DFT results

| crystal | case | functional | remark | result |
|---|---|---|---|---|
| CHC(O)CF(O)O* → CHC(O)CFO* + O* on Cu(111) | - | rev-vdW-DF2 | not checked against measurements | reaction energy (each species adsorbed separately) -0.53 eV |
| a free-standing (110) film of 6 cation layers cut from tetragonal (P42/nmc) HfO2 | indexed on a 3.6 × 3.6 × 5.2 Å cell, with 1 × (3 O replaced by 2 N) on each face per 26 Å² cell | r2SCAN+rVV10 | not checked against measurements; it may have no barrier to the lower form; only metastable | effective coordination number in cation layer 1 (counted from the surface, mean of both faces) 4.9; effective coordination number in cation layer 2 (counted from the surface, mean of both faces) 6.3; effective coordination number in cation layer 3 (counted from the surface, mean of both faces) 6.6 |